Calculated properties

Experiment gives Bi2Se3 (tetradymite, R-3m) a band gap of 0.27 eV (298 K). Within HSE06 hybrid DFT, orthorhombic Bi₂Se₃ [Pnnm, no. 58] is found to have a calculated E_gap of 0.8 eV.